Calculated properties

formula; symmetry; case; method; remark; a_iso(²⁷Al) [MHz]; ²⁷Al anisotropic hyperfine constant b (A∥ = a + 2b) [MHz]
θ-alumina; -; vacancy–N defect pair (V_{Al}–N_{O}), charge -2, spin 1, on the Al site with 4 O at a mean 1.77 Å and the O site with 3 Al at a mean 1.83 Å, about Cs symmetry, nucleus: Al with 4 O at 1.75 to 1.81 Å, 4.05 Å from the atom with the most spin; DD-PBE0 on HSE06 geometries; the isotropic part lacks core polarization; 4.79; 0.71
wurtzite AlN; P63mc; Zr on Al's site next to interstitial N, charge +1, spin 1/2, about C1 symmetry, nucleus: Al with 4 N at 1.79 to 1.86 Å, 1.79 Å from the atom with the most spin; DD-PBE0 on HSE06 geometries; the isotropic part lacks core polarization; -13.9; 1.38